DFT results

formula; symmetry; system; theory; result
FeUSe3; Cmcm; -; DFT-HSE06; computed least direct gap 1.34 eV
Mg2PdAu; P4/mmm; -; DFT-r2SCAN; states at Fermi level with spin-orbit coupling 0.30 per eV per atom
Ga6Al; P4/mmm; -; DFT-r2SCAN; "states at the Fermi level per eV per atom of its element (Ga 4s) 0.11; states at the Fermi level per eV per atom of its element (Ga 4p) 0.24; states at the Fermi level per eV per atom of its element (Al 3p) 0.18"
PtGa; P213; -; DFT-r2SCAN; "mean Bader charge (Pt) -0.82 e; mean Bader charge (Ga) 0.82 e"
C26H28CdN4O8; P-1; -; r²SCAN+rVV10; energy of formation -0.32 eV per atom
Pt4SnGe; C2/c; 119Sn Mössbauer spectrum; DFT-r2SCAN; "isomer shift against CaSnO3 or SnO2 (Sn) 1.64 mm/s; quadrupole splitting (Sn) -1.68 mm/s; field gradient Vzz (Sn) 20.2 ×10²¹ V/m²; field gradient's asymmetry (Sn) 0.19"
Cs6K3GaSb4; P63/mmc; -; r²SCAN+rVV10; computed least direct gap with spin-orbit coupling 0.99 eV
NaCeTi2O6; Pmn21; -; r²SCAN+U; "mean Bader charge (Na) 0.89 e; mean Bader charge (Ce) 2.17 e; mean Bader charge (Ti) 2.38 e; mean Bader charge (O) -1.30 e"